Within HSE06, H_i in α-germanium (in the q = -1 charge state) (remark: from a small supercell, whose images affect the defect strongly) is found to have a d(H–Ge) to the closest Ge atom of 1.68 Å, a radial force constant of the shortest H–Ge pair of 4.8 eV/Å², a H–Ge distance (2nd to 4th nearest Ge atoms) of 2.56 Å, a H–Ge stretching force constant for the 2nd to 4th nearest Ge atoms of -0.4 eV/Å², a distance from H to each of its 5th through 7th closest Ge neighbors of 2.80 Å and a bond-stretching force constant k between H and its 5th through 7th closest Ge atoms of 0.8 eV/Å². H_i in zinc-blende Ge0.5Si0.5 (ordered model, q = -1) was studied in HSE06 (remark: from a small supercell, whose images affect the defect strongly), where its distance from H to each of its 4th through 6th closest Ge neighbors equals 2.95 Å and its bond-stretching force constant k between H and its 4th through 6th closest Ge atoms equals 0.2 eV/Å².